First-principles data

When the tetragonal Nb5Ir4Pd(101) surface in P4/mmm (11.2 Å thin film) is calculated with SOGGA (remark: doubtful: it includes the strain energy of another functional's geometry), the surface energy γ is 3.07 J/m^2. When the (111) surface of Ti6Sn2O in Fm-3m (4.8 Å film) is calculated with PBEsol+DMFT, the calculated energy band gap is 0.00 eV. We ran r²SCAN+rVV10 on Cu substituting for Mn in Na2MnGeO4 in Pc (1 in 4) and found that its total spin magnetic moment of the cell is 15.96 Bohr magnetons and its largest atomic spin magnetic moment is 4.166 Bohr magnetons. When orthorhombic TaV4Ga3 in Immm is calculated with PET-OMat-S (machine-learned potential), the E_f is -0.16 eV atom⁻¹. When a neutral Ru vacancy in V7Ru in Im-3m (32-atom cell, Ru-rich) is calculated with DFT-PBEsol, the energy of formation is 4.40 eV. We ran DFT (r2SCAN) on a two-dimensional (2D) nanosheet of tetragonal LiO2Cl in P42/ncm (3 monolayers) and found that its electron effective mass is 0.84 m_e. When neutral Ge_{Sn} (next to 1 Ge and 3 Sn) in trigonal Sn3Ge7Si2 in P3m1 (relative to the pure elements, supercell of 36 atoms) is calculated with DFT (r2SCAN), the energy of formation is -0.39 eV. When Te_{In} in orthorhombic InS in Pnnm (x_Te = 12.5%) is calculated with DFT (r2SCAN), the cell length a is 4.144 Å, the unit cell dimension b is 11.32 Å, the c-axis length is 3.968 Å, the mean dopant–neighbour distance over the 4 closest atoms is 2.873 Å and the volumetric strain based on volume per atom is -6.431 %. When MnP-type VS is calculated with DFT (LDA), the spectral reflectance at 589 nm is 51.34 %, the optical constant n at 589 nm is 3.137, the 589 nm extinction coefficient is 2.945, the optical constant n at 193 nm is 2.327 and the 193 nm extinction coefficient is 2.147. When neutral Ta_{V} in rhombohedral Ta2V3Ni in R-3m (relative to the pure elements, supercell of 24 atoms) is calculated with DFT (LDA) (remark: doubtful: it includes the strain energy of another functional's geometry), the energy of formation is 0.24 eV. When a neutral Ni vacancy (site 4 of 9) in Fe3Co3PdNi9 in Pm (32-atom cell, from the pure elements) is calculated with MACE-MPA-0 (machine-learned potential), the energy of formation is 1.24 eV. We ran hybrid DFT (HSE06) on neutral Vac_{In} (site 3 of 3) in orthorhombic Sc3In5 in Cmmm (32-atom simulation cell) and found that its density of states N(E) averaged over approximately E_F ± 0.4 eV is 0.495 states/eV per atom. We ran PET-MAD-S 1.6 (machine-learned potential) on CdYCu in P-62m and found that its cell volume per atom is 20.7 Å^3/atom. When orthorhombic Ir4Ni2Pd3 in Immm is calculated with HSEsol, the calculated energy band gap is 0.00 eV. We ran optPBE-vdW on Co substituting for Zr in ZrS3 in P21/m (1 in 8) and found that its substitution energy is 5.74 eV. When Ga_{Sb} (4-fold site) in orthorhombic Sr2Ir4InSb3 in C222 (site fraction 1/9) is calculated with SOGGA11, the density of states N(E) averaged over approximately E_F ± 0.4 eV is 0.551 states/eV per atom.